Simulation summary

At the HISS+SOC level, MoN2Ti2V (Imm2) (-2% uniaxial strain along [001]) shows a computed band-gap energy of 0.00 eV.

At the LDA (VWN) level, ZrAg2 (I4/mmm) shows a computed band-gap energy of 0.00 eV.

According to PET-MAD-S 1.6 (machine-learned potential), ordered ScTa0.5Nb0.5Ge (P-4m2) has a volume of 19.1 A^3/atom.

At the vdW-DF-C09 level, AuKSe (Cmcm) (remark: doubtful: it relaxed to a cell whose proportions differ from the given one's by over 8%) shows a hole conductivity effective mass (directional harmonic mean) of 0.735 m_0.